Simulation summary

HfMnAu4 (P4/mmm), (110) surface, 9.8 Å film by HSE => work function 4.60 eV
corundum-type In2O3 (R-3c), Ir substituting for In, 1 in 12 by r²SCAN => lattice constant a 5.495 Å, lattice constant c 14.46 Å, mean distance from the doped site to its 6 nearest neighbours 2.087 Å, change in volume per atom -1.136 %
BaIrP(001) (Cmce), 11.5 Å thick by r²SCAN => work function 3.85 eV
Ca₃In₄Ni₄(001) (I4̄3m), 3.8 Å thick by LDA => work function 4.45 eV
PdRuTi₄(101) (P4/mmm), 8.7 Å thick by GGA-PBEsol => density of states within about 0.2 eV of the Fermi level 0.955 states/eV per atom
Heusler CuRh₂Sn(110), 4.3 Å thick by r²SCAN => mean distance to the nearest neighbour 2.608 Å, distance between the film's outermost nuclei 2.577 Å, shortest distance between two atoms 2.585 Å
Ba₃Cl₂In₂O₅ (I4/mmm), neutral Cl vacancy defect, 24-atom simulation cell by HSE (remark: doubtful) => net spin moment of the cell 0.500 μB, largest spin moment on one atom 0.037 μB
Cu₆TaTi₂ (P6/mmm), Li atom occupying a Cu lattice site, 16.7% Li-doped by GGA-PBEsol => density of states within about 0.4 eV of the Fermi level 0.599 states/eV per atom
PbSn₂Te₃(100) (Immm), 9.0 Å thick by r2SCAN+rVV10+SOC (remark: doubtful: it includes the strain energy of another functional's geometry) => surface energy 0.34 J/m²
K₃Sb₂(110) (C2/c), 19.3 Å thick by HSE => calculated band gap 0.00 eV
Ge₂MgSrZn₂(112̄0) (P3̄m1), 10.7 Å thick by LDA (remark: doubtful: it includes the strain energy of another functional's geometry) => surface energy 0.95 J/m²
LiCeCu2P2, (11-20) film, about 8 Å thick by HSE (remark: doubtful) => calculated band gap 0.34 eV
O₇SrV₃ (Pmmn) by LAK => largest spin moment on one atom 1.029 μB
FeSb₂ (iron diantimonide) (Pnnm), (010) face, 16.1 Å thick by r²SCAN (remark: doubtful) => density of states within about 0.2 eV of the Fermi level 0.346 states/eV per atom
SrTlO2Br (P21/m) by GGA-PBEsol => shear modulus (Hill average) 12.43 GPa, Young's modulus (Hill average) 33.72 GPa, Poisson's ratio (Hill average) 0.357, longitudinal speed of sound in a polycrystal 3.188 km/s, transverse speed of sound in a polycrystal 1.504 km/s
Co₃Ge₂Sn (P6/mmm), neutral Co on the Sn site, 36-atom supercell, referenced to the pure elements by GGA-PBEsol => formation energy 2.36 eV